Calculated properties

Within HSE, N on O's site near the interface of Al2O3 on Al0.25Ga0.75N(0001) (1.7 Å into the amorphous Al2O3 from interface 2, the N face, (000-1), of Al0.25Ga0.75N against Al2O3, at a site bonded to 3 Al) (remark: one site in one model; a metastable level; includes a wider rearrangement of the stack; not converged with the cell's size; this method missed its lab check; includes rebonding) is found to have a vertical charge transition level above the Al0.25Ga0.75N VBM (charge +2 → +1) of 2.82 eV, an energy gained by relaxing the defect in charge state +1 from the geometry of charge state +2 of 1.67 eV, a vertical charge transition level above the Al0.25Ga0.75N VBM (charge +1 → +2) of -0.25 eV, an energy gained by relaxing the defect in charge state +2 from the geometry of charge state +1 of 1.40 eV and a mass-weighted structural difference between the equilibrium geometries in charge states +2 and +1 of 7.7 amu^½ Å.